Computed values

compound	symmetry	system	method	result	measured
Bi5SbTe9	Cm	sheet, 1 layer	LDA	energy of cleavage 0.29 J m-2	-
AlGa	Pm, #6	-	PBE	N(E) within ~0.4 eV of E_F 0.374 states/eV per atom	-
Nb2S5	C2	(100) surface, 19.5 Å film	optB86b-vdW	valence band maximum below the vacuum level 6.38 eV	-
orthorhombic NiSi (001) surface	Pnma, #62	14.0-Å-thick slab	PBE	work function φ 4.46 eV	NiSi (Pnma): work function 4.84 eV
Al2GaSb3	P3m1, #156	-	MACE-MPA-0+D3(BJ) (machine-learned potential)	ΔH_f -0.10 eV atom⁻¹	-
ZnLi2Si3 (11-20) surface	P3m1, #156	6.1-Å-thick slab	optB86b-vdW	work function φ 4.51 eV	-
Al3As3N8	Pm, #6	neutral missing N atom (site 4 of 8), 28-atom supercell	PBE	average outward displacement of the defect's nearest neighbors 0.092 Å; maximum change in position of a host atom 0.469 Å	-
rock salt KCl	Fm-3m, #225	-	B3LYP	calculated largest spacing between adjacent energy levels near the Fermi level 6.965 eV; calculated E_LUMO − E_HOMO 6.965 eV	band gap 8.4 eV (rocksalt)
NbHf2N3 (001) surface	Cmcm, #63	8.9-Å-thick slab	PBEsol	calculated bandgap 0.00 eV	-
high-temperature tetragonal NbPO5 (100) surface	-	12.9-Å-thick slab	PBEsol	valence band maximum below the vacuum level 7.83 eV	-
B6As	R-3m	Si substituting for B (next to 6 B), 1 in 24	PBE	substitutional energy 2.22 eV	-
PdSr2O3	Immm, #71	-	PBEsol	calculated E_LUMO − E_HOMO 0.171 eV	-
Ti2ZrH3	Pm, #6	Mo on the Ti site (site 2 of 2), 1/8 substitution	PBE	substitutional energy 0.58 eV	-
Al2GaP3 (11-20) surface	P3m1, #156	7.7-Å-thick slab	r2SCAN	surface energy γ 0.99 J m-2	-
Al2Ga2AsSb3	Pm, #6	-	r2SCAN	lattice parameter along the a axis 7.010 Å; b lattice parameter 4.255 Å; c lattice constant 7.363 Å; β (conventional cell) 90.02 degrees	-
β-CuCl (10-10) surface	-	9.9-Å-thick slab	LDA+U	E_vac − E_CBM 4.71 eV	-